Computed values

With HSE06, we obtain for PtRh2Ru (I-4m2) (+1.5% uniaxial strain along [001], other dimensions held) a density of states within about 0.2 eV of the Fermi energy of 0.895 states/eV per atom, an avg. Fermi velocity v_F of 5.735 10⁵ m/s, an E_strained − E_unstrained of 4.410 meV/atom and a uniaxial stress (tension positive) of 6.716 GPa.